- methylated amorphous SiO2 (a model of SiOCH), with 2.8 Si-CH3 and 1.4 OH per nm², reaction O-H* + PH3 → O-PH2* + H2, 1.45 nm² cell, gas at 10 Pa: transition-state theory on optB88-vdW//r2SCAN+rVV10 (remark: not checked against measurements; one patch of a glass that a learned potential made; the slab may have a lower form) log10 k_des (k_des in s⁻¹) for the gaseous product at 250 °C 12.3